scandium cobalt arsenide Sc6CoAs2 (space group P-62m, hexagonal); r2SCAN; magnetization 0.24 T; spin polarization P at the Fermi energy 49 %
tantalum niobium telluride TaNbTe4 (space group P-6m2, hexagonal); r2SCAN+rVV10; magnetization 0.12 T; spin polarization P at the Fermi energy -20 %